Computed values

AlCuNi2 (I4/mmm, No. 139)
functional: RPA on RPBE's orbitals, for r²SCAN's lowest face
surface energy by the RPA: 2.09 J/m²

BaNbO3 (Cmcm)
functional: RPA on RPBE's orbitals, for r²SCAN+rVV10's lowest face
surface energy by the RPA: 0.59 J/m²

GaPtMg2 (P6_3/mmc, No. 194)
functional: RPA on RPBE's orbitals, for r²SCAN's lowest face
surface energy by the RPA: 1.00 J/m²

RbHf2TaN4 (P-6m2)
functional: RPA on RPBE's orbitals, for r²SCAN+rVV10's lowest face
surface energy by the RPA: 0.59 J/m²

Hf2BN (Cmcm, No. 63)
functional: RPA on RPBE's orbitals, for r²SCAN's lowest face
surface energy by the RPA: 1.96 J/m²

In2Hf3B4 (P-6m2, No. 187)
functional: RPA on RPBE's orbitals, for r²SCAN's lowest face
surface energy by the RPA: 0.68 J/m²

L21 ZnNi2Ge
functional: RPA on RPBE's orbitals, for r²SCAN's lowest face
surface energy by the RPA: 1.29 J/m²

Al7Ag2Y3 (R-3m, No. 166)
functional: RPA on RPBE's orbitals, for r²SCAN's lowest face
surface energy by the RPA: 1.37 J/m²

AlRe2Mg (P4mm, No. 99)
functional: RPA on RPBE's orbitals, for r²SCAN's lowest face
surface energy by the RPA: 1.17 J/m²

Ta3WNS (P4mm)
functional: RPA on RPBE's orbitals, for r²SCAN+rVV10's lowest face
surface energy by the RPA: 0.87 J/m²

Nb4Ba2O7 (I4/mmm, No. 139)
functional: RPA on RPBE's orbitals, for r²SCAN's lowest face
surface energy by the RPA: 0.72 J/m²

BiZrTh (I4/mmm, No. 139)
functional: RPA on RPBE's orbitals, for r²SCAN+rVV10's lowest face
surface energy by the RPA: 1.20 J/m²